Simulation summary

RbRaF6 (space group P-3) / PET-MAD-S 1.6 (machine-learned potential) / bulk modulus 34 GPa